Calculated properties

SiO2/Si(001) interface, O atom (bonded to 1 H at 0.96 Å and 1 Si at 1.61 Å with an angle of 115°; 3.8 Å into the amorphous SiO2 from the interface) in a stack | HSE (remark: one small model of the interface) | IAO partial charge on O in the ground state: -0.85 e